First-principles data

r²SCAN run on amorphous HfO2 with 6.7 OH per nm², then with OH replaced by Cl at 6.7 per nm², recoil ejection of HfCl from the surface, outward normal kick, whole HfCl moiety with shared ligands, anchored by 3 Hf-O, 3 Hf-Cl and 1 Cl-Hf bonds, Hf 3.66 Å below the highest atom, 1.19 nm² cell, 0 K (remark: a learned potential made the glass) finished: mean Bader charge of the Cl bonded to it (before the kick) = -0.67 e, mean Bader charge of the Hf bonded to it (before the kick) = 2.59 e, mean Bader charge of the O bonded to it (before the kick) = -1.27 e